Calculated properties

When an O atom (bonded to 2 In and 1 Zn; to 2 In and 2 Zn without the defect; 2.66 Å from the defect) at an O vacancy (charge +2; the missing O was bonded to 3 In and 1 Ga; nearest metals In at 2.2 Å, Ga at 2.4 Å, In at 2.4 Å, In at 2.6 Å and Ga at 3.4 Å) in amorphous InGaZnO4 is calculated with HSE06 on r2SCAN geometries (remark: such values missed their lab check; a learned potential made the glass), the ¹⁷O QCC (C_Q) is 3.64 MHz.